First-principles data

compound  space group  case  method  remark  result
MnFe₃Pd₄  I4/mmm  -  WC  -  DOS within ~0.2 eV of EF 0.893 states/eV per atom; spin polarization around the Fermi energy -68.68 %; maximum local spin moment 3.772 μB
MgGa₃  Pm3̄m  -  DFT (PBEsol)  -  DOS within ~0.2 eV of EF 0.352 states/eV per atom; mean Fermi velocity ⟨vF⟩ 12.32 10⁵ m/s; isotropic shear modulus μ (Hill approximation) 15.06 GPa; Hill Young's modulus EH 41.60 GPa; c11 75.93 GPa; c12 49.08 GPa
BaPd₂CTe  P4mm  (001) biaxial strain, ε = -3%  DFT (PBEsol)  -  DOS within ~0.2 eV of EF 0.452 states/eV per atom; energy relative to the unstrained structure 14.12 meV/atom; mean in-plane stress (negative in compression) -3.807 GPa
ScSbSe₂Te  R3m  (0001) biaxial strain, ε = +1.6%  PBE+D3(BJ)  doubtful  DOS within ~0.2 eV of EF 0.089 states/eV per atom